Calculations on the (100) surface of WTi3C4 (I4/mmm) (8.6 Å film) with r2SCAN+SOC (remark: doubtful: it includes the strain energy of another functional's geometry) yield a surface energy of 1.57 J/m2. With DFT (PBEsol), we obtain for a (100) slab of Na2PtS2 (sodium platinum sulfide) (Cmc21) (5.3 Å thick layer) a surface energy of 1.21 J/m2.